{"compound": "Ru4Ir (10-11) surface", "space_group": "R-3m", "system": "6.9 Å thick film", "method": "LDA", "work function [eV]": 4.81}
{"compound": "HfTi3C2N2 (11-20) surface", "space_group": "R3m", "system": "4.6 Å thick film", "method": "r²SCAN", "work function [eV]": 3.50}
{"compound": "La4YCu5 (110) surface", "space_group": "P4/mmm", "system": "7.5 Å thick film", "method": "BLYP", "remark": "doubtful: the cells may differ in a second way, such as a distortion that only some of them made, so their differences needn't come from the stated change", "work function [eV]": 1.91}
{"compound": "Pd3AuSb8", "space_group": "R-3", "system": "(0001) surface, 11.3 Å film", "method": "GGA-PBEsol", "work function [eV]": 4.39}
{"compound": "CoNiSi (110) surface", "space_group": "Pnma", "system": "7.3 Å thick film", "method": "r²SCAN", "work function [eV]": 4.66}
{"compound": "Ti6In2O", "space_group": "Fm-3m", "system": "(111) surface, 19.1 Å film", "method": "HSE", "work function [eV]": 4.41}
{"compound": "AuAl2 (purple plague)", "system": "(311) thin film, about 13 Å thick, with indium in place of the outermost aluminum", "method": "HISS+SOC", "work function [eV]": 4.65}
{"compound": "TaV2Fe3 (101) surface", "space_group": "P4/mmm", "system": "10.7 Å thick film", "method": "r²SCAN", "work function [eV]": 3.87}
{"compound": "Fe4Pt4Ni (100) surface", "space_group": "I4/mmm", "system": "8.1 Å thick film", "method": "HISS", "work function [eV]": 4.38}
{"compound": "Ta7Mo", "space_group": "R-3m", "system": "(11-20) surface, 6.9 Å film", "method": "GGA-PBEsol", "work function [eV]": 4.83}
{"compound": "NbFeIrAl (110) surface", "space_group": "F-43m", "system": "6.4 Å thick film", "method": "r²SCAN", "work function [eV]": 4.57}
{"compound": "Zr2CoNiSb2 (110) surface", "space_group": "I-42d", "system": "8.5 Å thick film", "method": "LDA", "work function [eV]": 4.34}
{"compound": "ZrTe", "system": "Br substituting for Te in a sheet, 1 in 18", "method": "SG4", "remark": "doubtful", "work function [eV]": 3.50}
{"compound": "CaAgCuSi2 (100) surface", "space_group": "I-4m2", "system": "8.2 Å thick film", "method": "LDA", "work function [eV]": 4.18}
{"compound": "NbSe4 (100) surface", "space_group": "P4/mcc", "system": "5.9 Å thick film", "method": "mBEEF", "work function [eV]": 4.63}
{"compound": "Cs2Rh2NiS4", "system": "(110) film, about 8 Å thick (on the ordered crystal's own axes), with Te for the outermost S", "method": "BEEF-vdW", "remark": "doubtful", "work function [eV]": 3.84}